DFT results

According to DFT (LDA), a Zn-for-Ga substitution in aluminum gallium nitride (AlGaN2) (P3m1) (site fraction 1/9) (remark: doubtful) has a net spin moment of the cell of 0.131 μB and a largest spin moment on one atom of 0.010 μB.

According to DFT-PBEsol, the (11-20) surface of HfTiN2 (P-6m2) (7.6 Å film) has a work function of 3.33 eV.

At the HSE06@PBE level, Mg2Cd2Se3Te (Pmm2) shows a calculated widest gap near the Fermi level of 1.837 eV and a calculated gap between filled and empty levels of 1.837 eV.

According to DFT-PBEsol, L10 CoNi has a volume of 10.4 Å³ per atom.

According to RPBE, tungsten ruthenium oxide (WRuO4) (Cmmm) (remark: doubtful: it includes the strain energy of another functional's geometry) has a formation energy of -1.35 eV per atom.

According to optB88-vdW, B substituting for Sn in alpha-Sn (Fd-3m) (1 in 32) (remark: doubtful) has a substitution energy of 1.60 eV.

According to PBE+U, a Cd-for-Y substitution in wakefieldite (YVO4) (dopant: Cd, 25%) has a largest spin moment on one atom of 0.126 μB.

According to r2SCAN+rVV10, a (100)-oriented HInO2 surface (Pmn21) (16.7-Å-thick slab) has an ionization potential of 6.65 eV.

At the SevenNet-0 (machine-learned potential) level, InGa4PSb4 (Cm) shows a bulk modulus of 43 GPa.

At the DFT (LDA) level, the (10-10) face of Cu2Al3 intermetallic (P-3m1) (3.6-Å-thick slab) shows a surface energy of 1.79 J/m².

According to DFT-PBEsol, a neutral Zn-on-Ga antisite in InGaZnO4 (R3m) (28-atom cell) has a mean outward shift of the defect site's first shell of neighbours of 0.061 Å and a largest shift of a host atom of 0.095 Å.

At the revPBE level, a neutral P-on-As antisite in Ga3AlP3As (R3m) (32-atom cell, from the pure elements) (remark: doubtful: it includes the strain energy of another functional's geometry) shows a formation energy of -0.37 eV.

According to DFT-r2SCAN, a two-dimensional structure of Mg2BrCl3 has a mean in-plane Young's modulus of the sheet of 32.71 N/m and an energy of mixing from MgCl2 and MgBr2 as such sheets of 11.05 meV/atom.

According to DFT-PBEsol, the (100) face of platinum nickel silicide (PtNiSi2) (Pmn21) (8.8-Å-thick slab) has a work function of 4.96 eV.

When C (graphene) is measured, the work function is 4.5 eV (monolayer, undoped). According to r2SCAN+rVV10, a sheet of C (Fmmm) (1 layer) has a work function of 4.26 eV.

According to DFT-PBEsol, Hf2CuAl3 intermetallic (Cm) has a shortest distance between two atoms of 2.427 Å.

At the PET-OMAD-S (machine-learned potential) level, LaIn3 intermetallic (R-3m) shows a volume of 26.0 Å³ per atom.

At the PET-OMAD-S (machine-learned potential) level, AgAuHgSiTe4 (I-4) shows a formation energy of -0.02 eV per atom.

At the DFT-PBE level, a (010)-oriented FeB-type TiSi surface (Pnma) (3.6-Å-thick slab) shows a density of states within about 0.2 eV of the Fermi level of 0.849 states/eV per atom.

At the DFT-PBE level, a (010)-oriented D011 NiAl3 surface (11.1-Å-thick slab) shows a density of states within about 0.2 eV of the Fermi level of 0.363 states/eV per atom.

At the DFT-PBE level, a (001)-oriented rutile RuO2 surface (7.7-Å-thick slab) shows a density of states within about 0.2 eV of the Fermi level of 0.488 states/eV per atom.

At the DFT-r2SCAN level, a two-dimensional structure of ZrTiP2Cl2 (Pmm2) (layer count 2) shows a density of states within about 0.2 eV of the Fermi level of 0.100 states/eV per atom.

According to BLYP, a neutral Ge vacancy (site 1 of 2) in alpha-Ge3N4 (N-rich limit, 28-atom supercell) (remark: doubtful: it includes the strain energy of another functional's geometry) has a formation energy of 7.83 eV.

At the DFT-PBEsol level, a neutral interstitial Cu atom in Cd2AsP3 (C2) (24-atom supercell, referenced to the pure elements) shows a formation energy of 0.96 eV.

At the AM05 level, the (11-20) surface of NaBiSSe (R3m) (4.1 Å film) shows a surface energy of 0.30 J/m².

According to revPBE, the (010) face of indium gallium aluminum arsenide (InGaAlAs3) (Cm) (8.2-Å-thick slab) (remark: doubtful: it includes the strain energy of another functional's geometry) has a surface energy of 0.47 J/m².

According to DFT-PBEsol, a (10-10)-oriented NiAs-type PtSn surface (7.1-Å-thick slab) has a mean distance to the nearest neighbour of 2.675 Å, a distance between the film's outermost nuclei of 5.546 Å and a shortest distance between two atoms of 2.666 Å.

According to DFT-r2SCAN, sodium lanthanum titanium oxide (NaLaTi2O6) (Cmmm) has a formation energy of -3.31 eV per atom.

At the DFT-PBE level, scandium gallium aluminum oxide (Sc2GaAlO6) (R3) (remark: doubtful: it includes the strain energy of another functional's geometry) shows a formation energy of -2.90 eV per atom.

According to PET-OMAD-S (machine-learned potential), tantalum niobium vanadium nitride (TaNb2V3N6) (P-6m2) has a bulk modulus of 309 GPa.

At the DFT-PBEsol level, the (11-20) face of AuAg3 intermetallic (R-3m) (4.3-Å-thick slab) shows a mean distance to the nearest neighbour of 2.795 Å, a distance between the film's outermost nuclei of 2.782 Å and a shortest distance between two atoms of 2.767 Å.

According to DFT (LDA), a (100)-oriented Ni4As3Bi surface (Imm2) (5.5-Å-thick slab) has a work function of 4.73 eV.